ZrSi2 (Cmcm), dissolved Mn, rich limits set by the pure elements or spontaneous vacancies, ignoring other compounds / optB86b-vdW on r²SCAN geometries (remark: the same calculation in r2SCAN missed its lab check) / activation energy for Zr-vacancy-mediated diffusion at equilibrium under Zr-rich conditions, referenced to the most stable site 10.54 eV / equilibrium activation energy Q for diffusion via Zr vacancies in the Si-rich limit, measured from its lowest-energy site 6.52 eV
ZrB2 (P6/mmm, #191), Hf dissolved, rich limits set by the pure elements or spontaneous vacancies, ignoring other compounds / r2SCAN (remark: this method missed its lab check; may not be converged with the cell's size; this route is in doubt) / activation energy for Zr-vacancy-mediated diffusion at equilibrium under Zr-rich conditions, referenced to the most stable site 11.41 eV / equilibrium activation energy Q for diffusion via Zr vacancies in the B-rich limit, measured from its lowest-energy site 8.22 eV
ZrC (Fm-3m, #225), Li dissolved, rich limits set by the pure elements or spontaneous vacancies, ignoring other compounds / PBEsol on r²SCAN geometries (remark: the same calculation in r2SCAN missed its lab check) / activation energy for Zr-vacancy-mediated diffusion at equilibrium under Zr-rich conditions, referenced to the most stable site 11.61 eV / equilibrium activation energy Q for diffusion via Zr vacancies in the C-rich limit, measured from its lowest-energy site 9.67 eV